Within DFT (PBEsol), trigonal Ni-Cu-In compound NiCuIn (P3m1) is found to have a density of states within about 0.2 eV of the Fermi level of 0.471 states/eV per atom.
Within DFT (PBE), cubic Cs2GeCl6 (Fm-3m) (under biaxial strain of -0.75% in the (001) plane) is found to have a calculated smallest direct gap of 2.180 eV.
Within PET-OMAD-S (machine-learned potential), cubic cesium thallium chloride CsTlCl3 (Fm-3m) (+2% axial strain along [111] at fixed cross-section) is found to have an energy relative to the unstrained cell of 0.787 meV/atom and a uniaxial stress, positive in tension of 0.311 GPa.
cubic lanthanum boride LaB6 (Pm-3m) (at the lattice parameters of YB6) was studied in DFT (PBEsol), where its bulk modulus equals 210 GPa. When unstrained LaB6 (CaB6 type, Pm-3m) is measured, the bulk modulus is 173 GPa.
rhombohedral ordered Ta0.75Nb0.25Co2 (R3m) (under biaxial strain of +1.5% in the (0001) plane) was studied in PET-OMat-S (machine-learned potential), where its volume equals 13 Å³ per atom.
Within r2SCAN meta-GGA, trigonal ordered Mg0.25Zn0.75O (P3m1) is found to have a hole mass (harmonic mean over directions) of 0.912 m_e.
Within DFT (PBEsol), tetragonal barium zirconium titanium oxide Ba2ZrTiO6 (P4/mmm) ([001] axis strained uniaxially by +0.5%) is found to have an energy relative to the unstrained cell of 0.243 meV/atom and a uniaxial stress, positive in tension of 1.355 GPa.
tetragonal cobalt nickel silicide CoNiSi4 (P4/nmm) was studied in WC, where its density of states within about 0.4 eV of the Fermi level equals 0.213 states/eV per atom.